Crystal, Space group, Theory, Result
hexagonal intermetallic Mg3RuPd2Ga3, P-62m, DFT-r2SCAN, Fermi-level density of states 0.32 per eV per atom
monoclinic sodium holmium erbium sulfide Na2HoErS4, P2/m, DFT-r2SCAN, ΔH_f -2.2 eV per atom
rhombohedral calcium yttrium scandium telluride Ca3YSc3Te8, R-3m, r2SCAN+rVV10, "unscreened Drude plasma frequency ħω_p 2.69 eV; minimum principal-axis bare plasma energy ħω_p,min 2.29 eV; lowest plasmon energy 1.03 eV; above-plasmon transparency window width 0.80 eV; solar absorptance α_s (opaque) 71 %; T_lum (film thickness 10 nm) 54 %"
monoclinic cesium cerium scandium telluride Cs3Ce2ScTe6, C2/m, r2SCAN+rVV10, minimum scandium–tellurium bond distance d_min 2.99 angstrom; minimum cerium–tellurium bond distance d_min 3.20 angstrom; minimum cesium–tellurium bond distance d_min 3.75 angstrom
rhombohedral lanthanum actinium zirconium oxide La3AcZr4O14, R-3m, DFT-r2SCAN, ΔE_hull 0.0 meV per atom; cohesive energy of the solid 7.33 eV per atom; crystallographic density D_x 6.39 g cm⁻³; SOC-corrected formation energy -3.793 eV per atom
trigonal thallium platinum sulfide TlPt2S3, P-3m1, r2SCAN shifted to the HSE06 gap, n(E ⊥ c) at 589 nm 4.75; refractive index along the c axis at 589 nm 3.16
tetragonal neodymium nickel antimonide NdNi2Sb2, I4/mmm, DFT-r2SCAN, product of resistivity and electron mean free path along the least favourable axis 18.7 ×10⁻¹⁶ Ω m²
tetragonal intermetallic La2InGa4Al3, P-4m2, DFT-r2SCAN, mean Bader effective charge Q_B of La 1.44 e; mean Bader effective charge Q_B of In -0.17 e; mean Bader effective charge Q_B of Ga -1.37 e; mean Bader effective charge Q_B of Al 0.93 e